Computed values

r2SCAN+rVV10 predicts that monoclinic ZnScInSe3 [P21/m, #11] has an energy above the convex hull of 85 meV per atom, a cohesive energy of 3.90 eV atom⁻¹ and a volumetric mass density of 5.10 g/cm^3.
r2SCAN meta-GGA predicts that hexagonal K3Ta3Si2O13 [P-62m, #189] has a stiffness coefficient c11 of 269 GPa, a stiffness coefficient c12 of 106 GPa, a stiffness coefficient c13 of 19.5 GPa, a stiffness coefficient c33 of 241 GPa and a stiffness coefficient c44 of 65.2 GPa.